Computed values

| Compound | Space group | System | Theory | Remark | Result |
|---|---|---|---|---|---|
| gaseous Ta(O)H(OiPr)2 | - | name: hydridodiisopropoxooxotantalum | r²SCAN-D4//ωB97X-D3(BJ) | not checked against measurements; the ion is at best metastable; a dipole-bound anion wouldn't show in this basis | adiabatic electron affinity E<sub>ea</sub> -0.07 eV |
| β-Ga2O3 (C2/m) with Tl on 8.33% of the Ga sites (3.2×10²¹ cm⁻³) | - | periodic array of neutral dopants, site beside 6 O, at the undoped r2SCAN lattice, site symmetry m, no spin-orbit coupling | LAK on r²SCAN geometries | not checked against measurements | electron–dopant coupling strength (RMS matrix element × cell volume, Δk = 0.87 Å⁻¹, 1.74 eV from the CB edge) 130 eV Å³ |
| interstitial hydrogen near the interface between amorphous HfO<sub>2</sub> and the underlying amorphous SiO<sub>2</sub> | - | site in a-SiO<sub>2</sub> at 4.0 Å from interface no. 2, bound to 1 O in the +1 state and to 1 Si in the -1 state | DFT-r2SCAN | one site in one model; a metastable level in HSE06; its depth differs with its charge; the same calculation in HSE06 missed its lab check | ε(+1/0) − E<sub>VBM</sub>, a-HfO<sub>2</sub> 3.85 eV |
| clean W(110) surface | - | MoOCl4 adsorbed on a full inhibitor layer of 3-hexyne (bound by hexyne → C6H9* + ½ H2; 3.4 per nm²), lateral cell area 1.48 nm², under 10 Pa of gas | transition-state theory on rev-vdW-DF2//r²SCAN+rVV10 | not checked against measurements; each molecule is taken to wait as the bound ion; the adsorbed precursor is ionized, so this holds only at about one per cell; with estimated vibrations | log10 θ<sub>eq</sub> of the intact molecule at 400 °C, neglecting reactions -3.0 |
| clean amorphous HfO<sub>2</sub> | - | reaction MoCl5 → MoCl4* + Cl* at a full inhibitor layer of butanethiol (bound by BuSH → C4H9S* + H*; 0.8 per nm²), surface cell area 1.19 nm² | r²SCAN+rVV10 | not checked against measurements; from a constrained structure, not a true saddle; its electronic state is in doubt; one patch of a glass that a learned potential made | apparent activation energy relative to the separated reactants -2.21 eV; transition-state energy relative to the adsorbed state 0.57 eV |
| a-Ta<sub>2</sub>O<sub>5</sub> with a surface OH coverage of 4.7 per nm² | - | (ethylcyclopentadienyl)(pyrrolyl)ruthenium adsorbed, surface cell area 1.27 nm² | transition-state theory on HSE06-D3(BJ)//r²SCAN+rVV10 | not checked against measurements; one patch of a glass that a learned potential made; the slab has a lower form | E<sub>a</sub>(molecular desorption, 250 °C) in the Arrhenius rate law 2.06 eV; log10 of the molecular desorption rate constant in s⁻¹ at 150 °C -5.8; log10 of the molecular desorption rate constant in s⁻¹ at 250 °C -1.1; log10 of the molecular desorption rate constant in s⁻¹ at 350 °C 2.1; log10 of the molecular desorption rate constant in s⁻¹ at 450 °C 4.4 |
| ZnInGaO4 | R3m | B on O's site, on the 3a site with 3 Ga neighbours at a mean 1.91 Å | r²SCAN with HSE06 band edges | a lower state may be missing; an unsure finite-size correction; the host's gap may be too narrow; the carriers probably lie mostly on the host's atoms | (5+/3+) CTL above the VBM 1.21 eV; (5+/3+) CTL below the CBM 1.82 eV |
| β-Si<sub>3</sub>N<sub>4</sub>(0001) (NH<sub>2</sub>: 6.0 nm⁻², NH: 6.0 nm⁻²) | - | etch step (*N)2(*NH)TiF + HF(g) + H2O(g) → (*N)2TiF2···*NH2 + H2O(g) (HF adding across the Ti-N back bond (to *NH), with H2O as the proton's relay; Ti in place of the reacting Si atom), cell area 1.50 nm² | transition-state theory on rev-vdW-DF2//r²SCAN+rVV10 | r2SCAN+rVV10 missed its lab check on barriers; a lower path may exist | log10 of the rate constant in s⁻¹ for passage from the adsorbed state through the TS at 25 °C -0.3; log10 of the rate constant in s⁻¹ for passage from the adsorbed state through the TS at 250 °C 5.1; log10 of the rate constant in s⁻¹ for passage from the adsorbed state through the TS at 600 °C 8.1 |
| Σ33 (714)[11-2] symmetric tilt grain boundary in rock-salt TiN | - | - | DFT-r2SCAN | not checked against measurements | work of separation from the relaxed surface energies of the pristine crystal 2.75 J/m^2; perfect-crystal cleavage energy for the planes of the boundary 5.16 J/m^2 |
| bare α-Al2O3(0001) | - | ordered monolayer of the carboxylic acid C12H24O2 (R-COOH → RCOO* + H*, R = undecyl, H* on a surface anion) | optB88-vdW on rev-vdW-DF2 geometries | this kind of calculation missed its lab check | energetically most favorable coverage on a per-molecule basis (out of 2.56, 3.41 and 5.11) 3.41 molecules/nm² |
| aluminum nitride (AlN) | - | (Si<sub>Al</sub> + O<sub>N</sub>) complex, charge 0, atom: Al with 1 O at 1.81 Å and 3 N at 1.89 to 1.91 Å, 1.8 Å from the defect | HSE06 ΔSCF on r²SCAN geometries | such values missed their lab check, which had only other elements | Al 2p core-level binding energy shift from the defect-free crystal 0.21 eV |
| ruthenium metal (Ru) | P6<sub>3</sub>/mmc, no. 194 | [0001] step on the (10-10) surface, single-height step modelled by the stepped (4-1-30) surface without reconstruction, terraces 9.4 Å across ending in two closely spaced planes, edge termination most favoured by PBEsol, whose most undercoordinated atom is 7-coordinate Ru | DFT-PBEsol | the same calculation in r2SCAN+rVV10 missed its lab check | step energy per repeat unit along the edge 1089 meV; step energy per unit length 257.1 meV/Å |